First-principles data

crystal	symmetry	case	theory	remark	result
Sn interstitial in a-HfO2	-	q = +2 e, averaged over the simulation cells	DD-PBE0 on r²SCAN geometries	not checked against measurements; a learned potential made the glass; a lower path may be missing; the glass settles at the lowest site, which raises the barrier	activation barrier for moving 10 Å from the ground-state site 4.07 eV
reactant complex of the gas-phase protolysis CuI + CH3CH(CH3)OH → Cu(CH3CH(CH3)O) + HI	-	spin singlet	ωB97X-D3(BJ)	-	copper–iodine distance for the bond that the reaction cleaves 2.37 Å; Cu–I Mayer BO (bond cleaved in the reaction) 1.03; hydrogen–oxygen distance for the bond that the reaction cleaves 0.97 Å; H–O Mayer BO (bond cleaved in the reaction) 0.95; copper–oxygen distance for the bond that the reaction forms 1.98 Å; Mayer bond order of the Cu–O bond formed in the reaction 0.35
a bilayer of GaSe-type Ga2SSe (Se-Ga-Ga-S from the bottom) on ZrS2 in AbC BaaB stacking	-	sites lettered from the bottom, anions in capitals, strained to a common lattice	rev-vdW-DF2	not checked against measurements; sensitive to the choice of valence shells	energy relative to AbC AccA stacking 17.03 meV per unit cell; spacing of the atomic planes bounding the van der Waals gap 3.152 Å
unmodified TiN (100) surface	-	ordered monolayer of the sulfonic acid C6H6O3S (R-SO3H → RSO3* + ½ H2, R = phenyl), packing density 4.48 molecules/nm², 2 per supercell	r²SCAN+rVV10 on rev-vdW-DF2 geometries	this kind of calculation missed its lab check; such changes were mostly too negative	work-function modification Δϕ due to the coating 0.49 eV
regular Si-O bond near the interface of SiO2 on relaxed Si0.25Ge0.75(001)	-	0.4 Å into the Si0.25Ge0.75 from interface 1, total charge 0, reaction: Si-O + H2 → Si-H + H-O	DFT-r2SCAN	one path at one site in one model; not checked against measurements	forward reaction barrier 2.21 eV
interstitial H near the interface of SiO2 on relaxed Si0.5Ge0.5(001)	-	8.6 Å into Si0.5Ge0.5 from interface 1, Si coordination 2 (charge +1) and 1 (charge -1)	DFT-HSE06	one site in one model; a metastable level; this method missed its lab check	0/-1 trap level above the valence band edge of amorphous SiO2 4.38 eV; CTL (0/-1) depth below the a-SiO2 CBM 3.09 eV
cubic Y2O3	Ia-3	Co in an interstitial position	r²SCAN with HSE06 band edges	a lower state may be missing	zero-phonon transition energy for electron capture by the q = +2 defect 3.08 eV; lattice relaxation energy for electron capture by the +2 charge state 1.56 eV; FWHM at 300 K of the luminescence from electron capture by a centre of charge +2 0.75 eV
B on Si's site near the interface of SiO2 on Si(001) (model 2)	-	z = 8.0 Å into Si, with z = 0 at interface 1	DFT-HSE06	one site in one model; shallow levels aren't counted	defect charge stable across the Si bandgap -1 e